First-principles data

Calculations on electrons in Ag5BiSe4 [Immm] with HSE06 + SOC yield a highest power factor over relaxation time (300 K) of 11 ×10¹⁰ W/(m K² s), a highest power factor over relaxation time (600 K) of 28 ×10¹⁰ W/(m K² s) and a highest power factor over relaxation time (900 K) of 45 ×10¹⁰ W/(m K² s). Calculations on valence-band holes in tetragonal Cu2MgSnTe4 [I-42m] with r2SCAN + SOC (remark: The undoped crystal's own electrons and holes change the coefficient by 10 μV/K or more up to 10¹⁹ per cm³ at 600 K and up to 10²⁰ at 900 K, and the second set's often at heavier doping and lower temperature too. Those values, of which some even have their sign reversed, hang on the gap, and on giving electrons and holes the same relaxation time. r2SCAN usually makes a gap too narrow. HSE06 gives these bands a gap of 0.75 eV) yield a highest power factor over relaxation time (with a coefficient of at least 100 microvolt per K, 600 K) of 17 ×10¹⁰ W/(m K² s).